Ga3AlP4 (space group P-43m), Cr on Al's site, an ordered alloy / r2SCAN with HSE06 band edges (remark: less sure for a partly filled d or f shell; this method missed its lab check) / transition level ε(+1/0) measured from the VBM: 0.61 eV / donor ionization energy (+1/0): 1.67 eV / acceptor ionization energy (0/-1): 1.37 eV / transition level ε(0/-1) measured down from the CBM: 0.91 eV
ordered AlSb0.75As0.25 (space group P-43m), point defect Zn_i, ordered alloy / DD-RSH-CAM (remark: a charge may not be stable; a lower state may be missing; spin-orbit coupling matters here, and is left out; this method missed its lab check) / transition level ε(+2/+1) measured from the VBM: 0.30 eV / transition level ε(+2/+1) measured down from the CBM: 1.17 eV